Simulation summary

PbSiSn2 in P3m1, pressure: 4.5 GPa | GGA-PBEsol | volume 29.5 Å³ per atom
Al2Be2NP5Si2 in P1 | GGA-PBEsol | volume 15.8 Å³ per atom
B2Ti2W in P4/mbm | revTPSS | volume 11.4 Å³ per atom
SeTe3TiZr in P3m1 | rVV10 | volume 28.9 Å³ per atom
CHf2N in Pmma | r²SCAN | volume 12.0 Å³ per atom
NaAlS2 in C2/c | GGA-PBEsol | volume 21.3 Å³ per atom
AuBrCa2O2 in R-3m, -4.5% (0001) biaxial strain | GGA-PBEsol | volume 18.2 Å³ per atom
C4Ge2Si5Zr in P3m1 | r²SCAN | volume 14.2 Å³ per atom
BeHg5Se4Te2 in P3m1 | r²SCAN | volume 29.5 Å³ per atom
HfS6TiZr in Cm, +1.2% uniaxial deformation along [010] | PET-OMAD-S+D3(BJ) (machine-learned potential) | volume 19.4 Å³ per atom
AlBGa2P4 in P3m1, -1.5% (10-10) biaxial strain | r²SCAN | volume 17.8 Å³ per atom
MgNOSc in P4/mmm, pressure: 10 GPa | PET-OMAD-S (machine-learned potential) | volume 10.0 Å³ per atom
TaPt5 in C2/m | r²SCAN+rVV10 | volume 15.4 Å³ per atom
ordered GaAs0.25P0.75 in Amm2 | GFN1-xTB (tight binding) | volume 24.0 Å³ per atom
MoSi2-type AlAu2, +1% (110) biaxial strain | mBEEF | volume 16.0 Å³ per atom
Li3O4U in I4/mmm | PET-OMat-S (machine-learned potential) | volume 10.7 Å³ per atom
N2O2Pt in R-3m, pressure: 1 GPa | DFT-LDA | volume 12.3 Å³ per atom
InS2Y in P6_3/mmc | MACE-MPA-0 (machine-learned potential) | volume 26.2 Å³ per atom
zinc-blende AlP in F-43m, -0.8% biaxial strain in the (111) plane | SevenNet-l3i5 (machine-learned potential) | volume 20.6 Å³ per atom
BaO2V in R-3m | DFT-LDA (remark: not the ground state; doubtful) | volume 13.0 Å³ per atom
ordered MgS0.5Te0.5 in I-42d, pressure: 3 GPa | r²SCAN | volume 26.1 Å³ per atom
Al7Co in Fm-3m | SOGGA | volume 14.7 Å³ per atom
changchengite (BiIrS) | DFT-LDA | volume 18.8 Å³ per atom
AlCoCuTa in Pmm2 | WC | volume 13.5 Å³ per atom